Compound; Case; Theory; Remark; Result
reaction Mo(CH2CHCH2)Cp(CO)2* → Mo(CH2CHCH)Cp(CO)2* + H* on Mo(110) precovered with 9.1 NH per nm²; lateral cell area: 1.75 nm²; harmonic transition-state theory on RPBE//rev-vdW-DF2; "the layer has a lower arrangement that the search missed; the layer rearranges into a higher form than its reference, and a lower one may exist; may be too fast, as any rise to the separated fragments isn't counted; the reactant is unbound in this method, so this means little"; "decadic logarithm of the forward rate coefficient in s⁻¹ at 200 °C 2.4; decadic logarithm of the forward rate coefficient in s⁻¹ at 300 °C 4.3; decadic logarithm of the forward rate coefficient in s⁻¹ at 400 °C 5.6"
SiH2I2* → SiH2I* + I* over Si-terminated tetragonal MoSi2(112) in the presence of 9.7 CO per nm²; lateral cell area: 1.24 nm²; harmonic transition-state theory on optB88-vdW//rev-vdW-DF2; "the same calculation in rev-vdW-DF2 missed its lab check on clean surfaces' barriers; the surface itself rearranges; the layer rearranges into a lower form than its reference; an adsorbed state may be short-lived; the layer has a lower arrangement that the search missed; the barrier may be too high, as the path starts above the reactants' lowest state; counts from the reactant's rearranged layer; the top may be too high, as its layer is in a higher form than the reactant's; may include a further rebuilding of the surface"; "decadic logarithm of the forward rate coefficient in s⁻¹ at 200 °C -9.9; decadic logarithm of the forward rate coefficient in s⁻¹ at 300 °C -6.0; decadic logarithm of the forward rate coefficient in s⁻¹ at 400 °C -3.3"
bond scission in Ru(CO)4* to give Ru(CO)3* and CO* on Al-terminated RuAl(100) with a pre-existing H adlayer of 13.0 atoms per nm²; lateral cell area: 1.07 nm²; harmonic transition-state theory on r2SCAN+rVV10//rev-vdW-DF2; "the same calculation in rev-vdW-DF2 missed its lab check on clean surfaces' barriers; the layer rearranges into a higher form than its reference, and a lower one may exist; it may split as it lands; the saddle has no imaginary mode on a rigid slab; may be too fast, as any rise to the separated fragments isn't counted"; "decadic logarithm of the forward rate coefficient in s⁻¹ at 200 °C 11.6; decadic logarithm of the forward rate coefficient in s⁻¹ at 300 °C 11.8; decadic logarithm of the forward rate coefficient in s⁻¹ at 400 °C 11.9"
dissociation of adsorbed CH3CH2OH into adsorbed CH3CH2O and H on Ir(111) at an EtCp precoverage of 1.9 nm⁻²; lateral cell area: 1.61 nm²; harmonic transition-state theory on optB88-vdW//rev-vdW-DF2; the same calculation in rev-vdW-DF2 missed its lab check on clean surfaces' barriers; "decadic logarithm of the forward rate coefficient in s⁻¹ at 200 °C 5.0; decadic logarithm of the forward rate coefficient in s⁻¹ at 300 °C 6.1; decadic logarithm of the forward rate coefficient in s⁻¹ at 400 °C 6.9; log10(k_rev/s⁻¹) at 300 °C, per site at unit coverages 8.6"
*CH3C(O)2CHC(CH2)O → *CH3C(O)2CHC(CH)O + *H over Rh(100); -; harmonic transition-state theory on r2SCAN+rVV10//rev-vdW-DF2; the same calculation in rev-vdW-DF2 missed its lab check on barriers; "decadic logarithm of the forward rate coefficient in s⁻¹ at 200 °C 5.6; decadic logarithm of the forward rate coefficient in s⁻¹ at 300 °C 6.9; decadic logarithm of the forward rate coefficient in s⁻¹ at 400 °C 7.9; log10(k_rev/s⁻¹) at 300 °C, per site at unit coverages 7.9"
the reaction Ni(Me-amd)* + H* → Ni* + HMe-amd* on Al-terminated Ni2Al3(10-11); HMe-amd: N,N'-dimethylacetamidine, Me-amd: N,N'-dimethylacetamidinate; harmonic transition-state theory on RPBE//rev-vdW-DF2; -; "200 °C forward rate constant per site at unit coverages, log10(k/s⁻¹) -8.8; 300 °C forward rate constant per site at unit coverages, log10(k/s⁻¹) -5.3; 400 °C forward rate constant per site at unit coverages, log10(k/s⁻¹) -2.7; log10(k_rev/s⁻¹) at 300 °C, per site at unit coverages 1.1"
reaction Ru(PhEt)(chd)* → Ru(PhEt)* + chd* on Ru(10-11); PhEt: ethylbenzene, chd: 1,3-cyclohexadiene; harmonic transition-state theory on r2SCAN+rVV10//rev-vdW-DF2; "the same calculation in rev-vdW-DF2 missed its lab check on barriers; an adsorbed state has a lower form, perhaps behind a barrier; only an estimate, as no saddle converged"; "decadic logarithm of the forward rate coefficient in s⁻¹ at 200 °C -8.2; decadic logarithm of the forward rate coefficient in s⁻¹ at 300 °C -4.3; decadic logarithm of the forward rate coefficient in s⁻¹ at 400 °C -1.6"
the reaction H2* + Br* → HBr* + H* on Al-terminated D023-ZrAl3(110); -; harmonic transition-state theory on rev-vdW-DF2; "this method missed its lab check on barriers; the saddle has no imaginary mode on a rigid slab"; "200 °C forward rate constant per site at unit coverages, log10(k/s⁻¹) -5.7; 300 °C forward rate constant per site at unit coverages, log10(k/s⁻¹) -3.1; 400 °C forward rate constant per site at unit coverages, log10(k/s⁻¹) -1.2; log10(k_rev/s⁻¹) at 300 °C, per site at unit coverages 11.3"
reaction Ti(CH3)2Cp2* → Ti(CH3)Cp2* + CH3* on Si-terminated C54-TiSi2(111) precovered with 2.8 (Cp) per nm²; lateral cell area: 1.82 nm²; harmonic transition-state theory on r2SCAN+rVV10//rev-vdW-DF2; "the same calculation in rev-vdW-DF2 missed its lab check on clean surfaces' barriers; no saddle, and the path may rise further; may be too fast, as any rise to the separated fragments isn't counted"; "decadic logarithm of the forward rate coefficient in s⁻¹ at 200 °C 9.8; decadic logarithm of the forward rate coefficient in s⁻¹ at 300 °C 10.2; decadic logarithm of the forward rate coefficient in s⁻¹ at 400 °C 10.5"
the reaction SiHCl3* → SiCl3* + H* on Si-terminated NiSi2(111) precovered with 1.7 PF3 per nm²; 1.15 nm² cell; harmonic transition-state theory on optB88-vdW//rev-vdW-DF2; "the same calculation in rev-vdW-DF2 missed its lab check on clean surfaces' barriers; may be too fast, as any rise to the separated fragments isn't counted"; "decadic logarithm of the forward rate coefficient in s⁻¹ at 200 °C 8.1; decadic logarithm of the forward rate coefficient in s⁻¹ at 300 °C 8.8; decadic logarithm of the forward rate coefficient in s⁻¹ at 400 °C 9.3; log10(reaction probability per collision from the gas) at 300 °C, site blocking by the layer ignored -2.3"
the reaction Cu(hfac)(vtms)* → Cu(hfac)* + vtms* on Al-terminated θ-CuAl2(001) precovered with 5.5 C2H5 per nm²; 1.83 nm² cell, hfac: hexafluoroacetylacetonate, vtms: vinyltrimethylsilane, SiC5H12; harmonic transition-state theory on r2SCAN+rVV10//rev-vdW-DF2; "the same calculation in rev-vdW-DF2 missed its lab check on clean surfaces' barriers; the surface itself rearranges; it may split as it lands; no saddle was found on the path; may be too fast, as any rise to the separated fragments isn't counted"; "decadic logarithm of the forward rate coefficient in s⁻¹ at 200 °C 0.9; decadic logarithm of the forward rate coefficient in s⁻¹ at 300 °C 3.4; decadic logarithm of the forward rate coefficient in s⁻¹ at 400 °C 5.1"
Ni(CH2CHCH2)2* → Ni(CH2CHCH2)(CH2CHCH)* + H* on a NiAl(110) slab (Al/Ni-terminated) with a preadsorbed H coverage of 10.7 nm⁻²; lateral cell area: 0.94 nm²; harmonic transition-state theory on RPBE//rev-vdW-DF2; "the layer rearranges into a higher form than its reference, and a lower one may exist; may be too fast, as any rise to the separated fragments isn't counted; the reactant is unbound in this method, so this means little"; "decadic logarithm of the forward rate coefficient in s⁻¹ at 200 °C -1.0; decadic logarithm of the forward rate coefficient in s⁻¹ at 300 °C 1.5; decadic logarithm of the forward rate coefficient in s⁻¹ at 400 °C 3.2"
the reaction SiF2CH3* → CH3* + SiF2* on Co/Si-terminated CoSi2(110); -; harmonic transition-state theory on r2SCAN+rVV10//rev-vdW-DF2; the same calculation in rev-vdW-DF2 missed its lab check on barriers; "decadic logarithm of the forward rate coefficient in s⁻¹ at 200 °C 4.5; decadic logarithm of the forward rate coefficient in s⁻¹ at 300 °C 5.8; decadic logarithm of the forward rate coefficient in s⁻¹ at 400 °C 6.7; log10(k_rev/s⁻¹) at 300 °C, per site at unit coverages 8.0"
the reaction MoCl4* → MoCl3* + Cl* on Si-terminated Mo3Si(110) precovered with 5.9 I per nm²; 1.35 nm² cell; harmonic transition-state theory on RPBE//rev-vdW-DF2; "may be too fast, as any rise to the separated fragments isn't counted; the reactant is unbound in this method, so this means little"; "decadic logarithm of the forward rate coefficient in s⁻¹ at 200 °C -4.7; decadic logarithm of the forward rate coefficient in s⁻¹ at 300 °C -1.9; decadic logarithm of the forward rate coefficient in s⁻¹ at 400 °C 0.1"